At the LDA level, ZrWNb2 (Fm-3m) (on the lattice of ZrWMo2) shows a density of states within about 0.2 eV of the Fermi level of 1.162 states/eV per atom and a mean Fermi velocity of 5.477 10⁵ m/s.
At the r2SCAN level, Sr2MgSbAs (Cmc21) shows a mean electronic relative permittivity of 7.967 and a long-wavelength refractive index (mean over directions) of 2.822.
According to HISS, L12 Pd3V (+2.25% uniaxial strain along [111]) (remark: not the ground state) has a calculated band gap of 0.00 eV.
According to PBEsol, IrPbRbH6 (P3m1) has a hole mass (harmonic mean over directions) of 1.482 m_e, a shear modulus (Hill average) of 9.94 GPa, a Young's modulus (Hill average) of 25.43 GPa, an elastic constant C11 of 52.27 GPa and an elastic constant C12 of 20.42 GPa.
According to TPSS, ordered Nb0.5Ta0.5Mo2 (Cmm2) has a density of states within about 0.2 eV of the Fermi level of 0.545 states/eV per atom.
According to rSCAN, TiOs2Ge (Fm-3m) has a formation energy of -0.47 eV per atom.
According to CHGNet 0.3.0 (machine-learned potential), Cu2SrO3 (Cmmm) has a volume of 13.5 Å³ per atom.
According to PBEsol, CoTi2 (I4/mmm) (at 2 GPa) has a magnetic moment of 0.06 μB per atom.